Calculated properties

r2SCAN meta-GGA gives an H atom (neighbours Ga at 1.63 Å (which has 3 O), Zn at 1.77 Å (4 O); nearest O at 2.59 and 2.61 Å) at an O vacancy holding one H (charge +1; as H on metal; the missing O was bonded to 1 In, 1 Ga and 1 Zn; nearest metals Ga at 1.7 Å, Zn at 2.0 Å, In at 2.3 Å, Ga at 2.8 Å and Ga at 3.3 Å) in low-density amorphous InGaZnO₄ (5.53 g/cm³) (remark: such values missed their lab check, which had only other elements; a learned potential made the glass; includes a lasting rearrangement of the glass) a quadrupole coupling C_Q of ²H of 0.069 MHz and a field-gradient asymmetry η of 0.33.

rev-vdW-DF2 predicts that atomic H adsorbed on Mo(110) precovered with 7.1 CH3 per nm² (1.12 nm² cell) has a net Bader charge on the adsorbate of -0.44 e, a work function change on adsorption of 0.00 eV and a highest harmonic wavenumber of the adsorbate of 1277 cm-1.

r2SCAN+rVV10//rev-vdW-DF2 predicts that the reaction cyclo[C(CHC)CHCHCHCHCH]* + O* → cyclo[C(CHC)CHCCHCHCH]* + OH* on Ru(10-11) (remark: not checked against measurements) has a reaction energy (each species adsorbed separately) of 0.79 eV.

r2SCAN+rVV10 gives an N atom (in C12H33N4Zr; bonded to 2 C and Zr; one of 3 alike) of reacted Zr(NEtMe)4 (turned into C12H33N4Zr (with H from the slab, on O)) on α-quartz SiO2(0001) with 9.7 geminal silanols per nm² (coverage 0.70 per nm²) (remark: other products may be lower) a shortest bond length N-C of 1.45 Å, a longest bond length N-C of 1.46 Å, a bond length N-Zr of 2.05 Å and a height above the adsorbate-free surface's top heavy atom of 2.7 Å.

PBEsol ΔSCF on r2SCAN+rVV10 geometries predicts that a C atom (in C2H3O2; bonded to 3 H and C) of reacted acetic acid (split into C2H3O2 (on Hf) and H (on O)) on (001)-oriented monoclinic HfO₂ after surface hydroxylation (7.6 × 10¹⁴ OH/cm² in bridging sites) (coverage 0.95 × 10¹⁴ cm⁻²) (remark: its lab check passed, but had no case like this; other products may be lower) has a core-level C 1s binding energy (from the vacuum level of the adsorbate-free surface, calibrated to one measured line) of 290.13 eV.

HSE06 ΔSCF on r2SCAN+rVV10 geometries predicts that a C atom (in C2H5; bonded to 2 H and C, and to Si of the surface) of reacted GaEt3 (split into C4H10FGa (with F from the slab, with no bond to the surface) and C2H5 (on Si)) on Si(100)-(2×1), with one F on each dimer atom (coverage 0.85 per nm²) (remark: its lab check passed, but had no case like this; other products may be lower) has a core-level C 1s binding energy (from the vacuum level of the adsorbate-free surface, calibrated to one measured line) of 290.13 eV.